Calculated properties

beta-gallium(III) oxide in C2/m, #12, Mg–Si complex (Mg(Ga)–Si(Ga)), ground-state structure at each charge state q by DD-r2SCAN (remark: not checked against measurements) -> (1+/0) thermodynamic transition level above the valence band edge 1.25 eV, rate of change with pressure of E_T − E_V for the (+1/0) level -8 meV/GPa, ∂(E_CBM − ε(+1/0))/∂P 53 meV/GPa
the gas-phase dissociative electron attachment e⁻ + InH(NMe2)2 → InH(NMe2) + NMe2⁻ by CCSD(T)//ωB97X-D3(BJ) (remark: not checked against measurements) -> 0 K thermochemical limit for the reaction 2.08 eV
a-GaZnO (Ga:Zn = 1:1), Ga atom (with a share of the trapped electrons; neighbours O at 1.83, 1.99 and 1.99 Å; nearest metal Zn at 2.52 Å; 3.05 Å from the defect) at interstitial H (charge -1; as a hydroxyl; nearest metals Zn at 2.3 Å, Zn at 2.5 Å, Zn at 2.6 Å, Zn at 2.6 Å and Ga at 2.8 Å) by r2SCAN ΔSCF (remark: not checked against measurements; a learned potential made the glass; metals trap two of the electrons; without the cell's charged background, about 0.2 eV higher per unit of positive charge) -> gallium 2p core-level binding energy minus its mean value in the film without defects -0.62 eV
ZnTe (zinc telluride), interstitial Ar atom, μ_i = μ_i(pure element) for every species by HSE06 (remark: a lower state may be missing; not checked against measurements) -> formation energy ΔE_f with the Fermi level at the center of the bandgap 3.24 eV, equilibrium charge state for a mid-gap Fermi level 0.00 e, defect formation energy at the valence band maximum (q = 0) 3.24 eV
α-cristobalite SiO2(101) with a single-silanol density of 4.9 nm⁻², band of the C-C stretch of CH3 bonded to C (mixed with the rock of CH3 bonded to C; the higher in wavenumber of 2 such; one mode per cell) at the reacting site before the step O-Hf(NEtMe)(OH)2* + H2O → O-Hf(OH)3* + HNEtMe (earlier: Hf(NEtMe)4 binds at O-H and loses NEtMe as HNEtMe, then H2O replaces the grafted group's NEtMe with OH, releasing HNEtMe (twice)), A_cell = 1.6 nm² by PBEsol (remark: not checked against measurements; rough, from few k-points) -> per-cell infrared absorption intensity summed over x and y in the surface plane 2.4 km/mol
cubic scandia, Na incorporated on the Sc sublattice, site 8a, first coordination shell 6 × O, average site–O distance 2.12 Å by r2SCAN with HSE06 band edges + a polaron self-interaction correction (remark: a charge may not be stable; the host's gap may be too narrow; the carriers probably lie mostly on the host's atoms) -> (1-/2-) thermodynamic transition level above the valence band edge 1.28 eV, (1-/2-) thermodynamic transition level below the conduction band edge 4.41 eV
the reactant complex of the gas-phase abstraction Al(CH3CH(CH3)O)(CH3)2 + NH2 → Al(CH3CH(CH3)O)(CH2)(CH3) + NH3, doublet by r2SCAN-D4//ωB97X-D3(BJ) (remark: not checked against measurements) -> ΔH_298 with respect to the isolated reactants -132.2 kJ/mol
amorphous indium gallium zinc oxide with an atomic ratio of In:Ga:Zn = 3:2:1, O atom (bonded to 1 In and 2 Ga; 2.93 Å from the defect) at an O vacancy (charge 0; the missing O was bonded to 1 In and 2 Ga; nearest metals Ga at 1.5 Å, Ga at 1.7 Å, In at 2.7 Å, Ga at 3.3 Å and Zn at 3.6 Å) by LAK on r2SCAN geometries (remark: such values missed their lab check; a learned potential made the glass) -> ¹⁷O quadrupole coupling C_Q (eQV_zz/h) 5.60 MHz
step HCOOH* → COOH* + H* on p-cymene-precovered Ru(0001) (0.6 p-cymene/nm²), 1.59 nm² cell, cymene: p-cymene by harmonic transition-state theory on rev-vdW-DF2 (remark: this method missed its lab check on clean surfaces' barriers) -> log₁₀ of the forward rate constant k_f (s⁻¹) at 200 °C 10.7, log₁₀ of the forward rate constant k_f (s⁻¹) at 300 °C 11.0, log₁₀ of the forward rate constant k_f (s⁻¹) at 400 °C 11.2, log10(k_rev/s⁻¹) at 300 °C, per site at unit coverages 3.1
AlAs (F-43m) at a substitutional Si doping level of 6.8×10²⁰ cm⁻³ (As-site dopant fraction x = 3.12%), periodic dopants in charge state q = 0, undoped lattice parameters from r2SCAN, w/o SOC by TASK on r2SCAN geometries (remark: not checked against measurements) -> energy shift of the top of the valence band on doping, with the cores of the host atoms lined up 0.184 eV, unfolded spectral weight of the valence band maximum 83 %, Si character at the top of the valence band 11 %, doping-induced conduction band edge shift (aligned at the host cores) 0.033 eV, retained spectral weight at the conduction band minimum (CBM) 100 %, fraction of the conduction band edge state on silicon 1.1 %
aniline adsorbed on Si(111), with one OH on each top Si atom, molecular adsorbate, areal density 0.87 nm⁻² by r2SCAN+rVV10 (remark: not checked against measurements; an idealized termination) -> adsorption energy, negative when adsorption is favourable -0.84 eV
amorphous HfO2 with 6.7 OH per nm², surface O atom (bonded to 3 Hf, and to Si of the adsorbate; 3.5 Å below the adsorbate-free surface's top heavy atom) beside intact adsorbed SiH3Cl, coverage 0.84 per nm² by r2SCAN+rVV10 (remark: one small patch, and a learned potential made the glass; at best metastable, as a reacted form is lower) -> minimum bond distance r_min(O–Hf) 2.09 Å, longest O–Hf bond length 2.46 Å, d(O–Si_ads) 1.87 Å
reaction MoCp2Cl2* → Mo(cyclo[CCHCHCHCH])CpCl2* + H* on Mo(110) precovered with 11.4 H per nm², lateral cell area: 1.75 nm² by harmonic transition-state theory on optB88-vdW//rev-vdW-DF2 (remark: the same calculation in rev-vdW-DF2 missed its lab check on clean surfaces' barriers; any barrier to entering the layer is left out; may be too fast, as any rise to the separated fragments isn't counted) -> base-10 logarithm of the reaction probability per incident gas molecule at 300 °C, if not blocked by the layer 0.0
amorphous indium gallium zinc oxide with an atomic ratio of In:Ga:Zn = 2:1:3, O atom (bonded to 2 Ga and 1 Zn; 3.63 Å from the defect) at an O vacancy (charge +2; the missing O was bonded to 1 Ga and 3 Zn; nearest metals Zn at 2.2 Å, Ga at 2.2 Å, Zn at 2.2 Å, Zn at 2.6 Å and Ga at 3.2 Å) by r2SCAN (remark: such values missed their lab check; a learned potential made the glass; includes a lasting rearrangement of the glass) -> ¹⁷O quadrupole coupling C_Q (eQV_zz/h) 4.80 MHz, quadrupole asymmetry parameter η 0.69
ZnInGaO4 (indium gallium zinc oxide) in R3m, #160, interstitial Al atom, ordered cell, q = +3, no phonon-electron scattering, n_def = 1e20 cm⁻³, isotropic average by r2SCAN + T-matrix and Boltzmann transport (remark: this method missed its lab check on dopants that give free carriers; the defect's scattering is probably a little low; the real, disordered material conducts heat much less well) -> κ_ph at T = 200 K 22.0 W/m-K, κ_ph at T = 400 K 11.5 W/m-K, κ_ph at T = 600 K 7.97 W/m-K
gas-phase silylation Ni(Me-amd)2 + Si2H6 → Ni(Me-amd)(SiH3) + SiH3N(C(CH3)(NCH3))(CH3), Me-amd: N,N'-dimethylacetamidinate by ωB97X-D3(BJ) (remark: spin-contaminated) -> entropy change at 298 K and 1 bar from the separated reactants to the singlet activated complex of step 1 of 2 -174.4 J/(mol K), vibrational zero-point term in H(TS) − H(separated reactants) for elementary step 1 of 2 along the singlet route 6.8 kJ/mol
gas-phase reaction Hf(CH3CH(CH3)O)4 + SiH3NHSiH3 → Hf(CH3CH(CH3)O)3(N(SiH3)2) + CH3CH(CH3)OH, second reactant: a molecular model of an imide bridge; surface modeled: silicon nitride by PW6B95-D3(BJ)//ωB97X-D3(BJ) (remark: not checked against measurements; the saddle lies below the separated products) -> enthalpy barrier at 298 K with respect to the free reactants on the singlet potential energy surface -2.6 kJ/mol
the reaction Al(CH3CH(CH2)CH3)3Br* → Al(CH3CH(CH2)CH3)2Br* + CH3CH(CH2)CH3* on Al-terminated D023-ZrAl3(110) by harmonic transition-state theory on rev-vdW-DF2 (remark: this method missed its lab check on barriers; only an estimate, as no saddle converged) -> log₁₀ of the forward rate constant k_f (s⁻¹) at 200 °C 9.5, log₁₀ of the forward rate constant k_f (s⁻¹) at 300 °C 10.1, log₁₀ of the forward rate constant k_f (s⁻¹) at 400 °C 10.5, log10(k_rev/s⁻¹) at 300 °C, per site at unit coverages 4.5
TiAl (titanium aluminide) in P4/mmm, #123, L1₀, uniaxial strain perpendicular to (100), in-plane lattice clamped by r2SCAN (remark: run without spin, though a magnetic state lies lower at the highest stress; past the first instability in r2SCAN) -> minimum Ti–Al distance at maximum stress among atoms that are neighbors in the unstrained crystal 2.84 Å, longest Ti-Al distance at maximum stress among pairs that are neighbours in the undeformed lattice 3.24 Å
Si0.5Ge0.5(100)-(2×1), with one F on each dimer atom, etch step (*Ge)(*Si)(*SiF)GeF + F(g) → (*Ge)(*Si)GeF2 + *SiF• (F• breaking the Ge-Si dimer bond, from the Ge side), at a site where one Ge atom starts bonded to F at 1.74, Si at 2.40, Si at 2.47, Ge at 2.44 Å, 1.22 nm² cell by r2SCAN+rVV10 (remark: this method missed its lab check on barriers; a barrierless path may exist; a lower path may exist; any barrier to the etchant's arrival is left out; its electronic state is in doubt; one random arrangement of the alloy; semilocal DFT tends to lower or remove radicals' barriers; the saddle covers only a later part of the step) -> activation barrier relative to the initial state 0.23 eV, saddle-point energy relative to the separated reactants -2.83 eV
alpha-niobium dioxide, interstitial Na atom, μ_i = μ_i(pure element) for every species by HSE06 (remark: a lower state may be missing; not checked against measurements) -> formation energy ΔE_f with the Fermi level at the center of the bandgap 1.67 eV, equilibrium charge state for a mid-gap Fermi level 1 e, defect formation energy at the valence band maximum (q = +1) 0.92 eV, defect formation energy at the valence band maximum (q = 0) 2.15 eV
ordered Hf0.5Zr0.5O2 in P-1, #2, interstitial F atom, alloy with an ordered atomic arrangement by r2SCAN (remark: a lower state may be missing; the spin is unsure; the guest may have taken a host atom's site) -> number of unpaired electrons per defect of charge +3 0.0, number of unpaired electrons per defect of charge +2 1, number of unpaired electrons per defect of charge +1 0.0, F site-projected magnetic moment inside the PAW augmentation sphere, defect charge +2 0.00 Bohr magnetons
CoSi2 (cobalt disilicide) in Fm-3m, #225, (210) facet, fluorite-type structure, 15.4 Å slab relaxed in the 1×1 cell, cleaved between atomic planes 0.59 Å apart, Si-terminated face (opposite face Co-terminated), Co atom 0.46 Å below the outermost atom by r2SCAN (remark: r2SCAN probably overstates the clean faces' magnetism) -> atomic displacement along the outward surface normal from the bulk-truncated position 0.02 Å, in-plane displacement from the bulk position 0.03 Å, Bader charge -0.79 e, minimum Co-Si distance 2.235 Å
m-HfO2(010) clad between Mo(110) electrode layers, interstitial O (1.5 Å outside the electrode's outer plane; nearest its centre are O at 0.0 Å, Hf at 2.1 Å and Mo at 2.2 Å) in a stack by PBEsol on r2SCAN geometries (remark: atoms' shifts narrowly missed their lab check; one small model of the interface) -> change in Mo 3d binding energy on introducing the defect (initial-state model, single atom, lower in value of 2 kinds of site 3.9 Å from the defect centre) -0.04 eV, defect-induced Mo 3d BE shift without final-state effects (one atom 3.9 Å from the defect center, higher signed value of the 2 site types there) 0.02 eV